| Crystal | Space group | Method | Remark | Mixing energy relative to ZnS and MgS in the P63mc structure [meV/atom] |
|---|---|---|---|---|
| MgZnS2 | Cm | DFT-PBE | doubtful: it includes the strain energy of another functional's geometry | 6.730 |
| Mg7ZnS8 | P3m1 | PBE+D3 | doubtful: it includes the strain energy of another functional's geometry | 10.03 |